DFT results

formula & theory & closest Ta separation at the diffusion saddle point (lowest-barrier hop) [Å] & Δz from the clean surface's topmost atom, at the saddle point of the hop with the lowest activation energy [Å] & Bader charge at the saddle point of the lowest-barrier hop [e] & adatom spin moment magnitude (Hirshfeld) at the lowest-barrier hopping saddle point [μB] \\
\hline
single Au atom adsorbed on Ta(110) at a biaxial strain of −1.5% & r2SCAN+rVV10 & 2.63 & 2.13 & -0.71 & 0.00 \\